Calculated properties

- Nb7Mo [I4/mmm], (100)-oriented surface, d_slab = 9.2 Å: r2SCAN density of states within about 0.2 eV of the Fermi energy 1.127 states/eV per atom
- MoP2 (molybdenum diphosphide) [Cmc2_1], (100)-oriented surface, d_slab = 7.8 Å: HISS density of states within about 0.2 eV of the Fermi energy 0.361 states/eV per atom
- CrCo3 [Pm-3m]: HISS density of states within about 0.2 eV of the Fermi energy 0.402 states/eV per atom, spin polarization near E_F 45.91 %, highest spin magnetic moment among all atomic sites 2.025 μ_B
- InSn3Se4 [P4/mmm], (110)-oriented surface, d_slab = 14.8 Å: HSE03 (remark: doubtful: the k-mesh, or the interpolation on it, may be too coarse) density of states within about 0.2 eV of the Fermi energy 0.206 states/eV per atom
- ZrMn2P2 [I4/mmm], (100)-oriented surface, d_slab = 7.6 Å: PBEsol (remark: doubtful) density of states within about 0.2 eV of the Fermi energy 1.093 states/eV per atom
- IrCoCuAl [F-43m], (110)-oriented surface, d_slab = 8.2 Å: optPBE-vdW density of states within about 0.2 eV of the Fermi energy 1.064 states/eV per atom, spin polarization near E_F -57.48 %, highest spin magnetic moment among all atomic sites 1.520 μ_B
- Ag3Sn [P6_3/mmc]: HSE06 density of states within about 0.2 eV of the Fermi energy 0.239 states/eV per atom
- Co4Al5Si [C2/m], (010)-oriented surface, d_slab = 5.9 Å: r2SCAN-L density of states within about 0.2 eV of the Fermi energy 0.713 states/eV per atom
- Sc5Ru4Rh [P4/mmm], (110)-oriented surface, d_slab = 4.5 Å: PBEsol density of states within about 0.2 eV of the Fermi energy 0.837 states/eV per atom
- Ti2MoAu [P4/mmm], (110)-oriented surface, d_slab = 4.5 Å: r2SCAN+SOC density of states within about 0.2 eV of the Fermi energy 0.852 states/eV per atom
- Ba2Mg2ScBi4 [C2/m]: LDA density of states within about 0.2 eV of the Fermi energy 0.250 states/eV per atom
- KAgInCl6 [C2], (100) surface, 10.4 Å film: HSE06 density of states within about 0.2 eV of the Fermi energy 0.488 states/eV per atom